Computed values

DFT-r2SCAN run on wurtzite gallium mononitride (space group P6_3mc, #186), complex formed by Si replacing Ga and Fe replacing Ga (SiGa–FeGa), C1-symmetric defect with net charge 0 finished: ⟨d(Si–N)⟩ over 4 N neighbors of the defect Si = 1.775 angstrom, total spin magnetic moment = 4 Bohr magnetons